DFT results

Cmce Ga(111) on Fm-3m PbS(110) | r2SCAN+rVV10 (remark: this method failed a lab check: work of separation) | ideal work of separation 1.04 J m-2
hexagonal PtSn(10-11)/cubic ZrN(100) junction | r2SCAN+rVV10 | ideal work of separation 2.39 J m-2 | shortest film–substrate distance 2.13 Å | work function of PtSn minus that of ZrN 2.77 eV